Computed values

Q: What does r²SCAN+rVV10 give for HfZrBi [P4/nmm]?
A: The density is 10.87 g/cm³, the energy above competing phases is 137 meV/atom, the cohesive energy is 5.29 eV/atom and the states at Fermi level is 0.92 per eV per atom.

Q: What does r²SCAN give for CaAl₂ThO₆ [R32]?
A: The density is 6.71 g/cm³ and the cohesive energy is 6.78 eV/atom.

Q: What does r²SCAN give for SrNi3Zn2 [P6/mmm]?
A: The density is 7.10 g/cm³, the energy above competing phases is 13 meV/atom, the cohesive energy is 3.30 eV/atom and the states at Fermi level is 0.51 per eV per atom.

Q: What does GGA-PBEsol give for CsPt₂ [P6/mmm]?
A: The density is 9.87 g/cm³ and the states at Fermi level is 1.48 per eV per atom.

Q: What does r²SCAN give for TiTaWB₆ [R3m]?
A: The density is 10.06 g/cm³, the energy above competing phases is 99 meV/atom, the cohesive energy is 7.05 eV/atom and the states at Fermi level is 0.36 per eV per atom.

Q: What does r²SCAN give for BaIr₂B₂ [I4/mmm]?
A: The density is 10.15 g/cm³, the energy above competing phases is -46 meV/atom, the cohesive energy is 6.34 eV/atom and the states at Fermi level is 0.23 per eV per atom.

Q: What does r²SCAN+rVV10 give for Y₂Ni₂Pb [Cmmm]?
A: The density is 8.14 g/cm³, the energy above competing phases is 25 meV/atom, the cohesive energy is 4.84 eV/atom and the states at Fermi level is 0.60 per eV per atom.

Task: estimate the GGA-PBEsol result for Zr₂RuPtAs₂ [P2₁/m].
Answer: density 10.56 g/cm³ and states at Fermi level 0.15 per eV per atom

Task: estimate the r²SCAN result for CaHF (calcium fluoride hydride) [P4₂/mmc].
Answer: density 2.50 g/cm³, energy above competing phases 20 meV/atom and cohesive energy 4.20 eV/atom

Q: What does r²SCAN+rVV10 give for Ba₂Ge [Pnma]?
A: The density is 5.05 g/cm³, the energy above competing phases is -67 meV/atom and the cohesive energy is 3.50 eV/atom.

Task: estimate the r²SCAN result for YMn₂Si₂ [I4/mmm].
Answer: density 5.36 g/cm³, energy above competing phases -49 meV/atom, cohesive energy 4.61 eV/atom and states at Fermi level 0.38 per eV per atom
When it is measured, the density is 5.18 g/cm³ (ThCr2Si2 type, powder, 293 K, from lattice constants, neutron diffraction).

Task: estimate the r²SCAN result for LaOsSi [P4/nmm].
Answer: density 9.11 g/cm³, energy above competing phases -40 meV/atom, cohesive energy 6.25 eV/atom and states at Fermi level 0.72 per eV per atom

Task: estimate the r²SCAN result for ScZr2Si4Te2 [I4/mmm].
Answer: density 5.07 g/cm³, cohesive energy 5.01 eV/atom and states at Fermi level 0.234 per eV per atom

Task: estimate the r²SCAN result for La₂Ru₂Al [Immm].
Answer: density 7.68 g/cm³, energy above competing phases 78 meV/atom, cohesive energy 5.21 eV/atom and states at Fermi level 0.55 per eV per atom

Task: estimate the r²SCAN result for NaGaSnS4 [I-4].
Answer: density 3.14 g/cm³, energy above competing phases 34 meV/atom and cohesive energy 3.54 eV/atom
Measurements on NaGaSnS4 (cubic) find a density of 3.069 g/cm³ (X-ray density).

Q: What does r²SCAN+rVV10 give for AcPt₂Pb [Imma]?
A: The density is 13.78 g/cm³, the cohesive energy is 5.59 eV/atom and the states at Fermi level is 0.517 per eV per atom.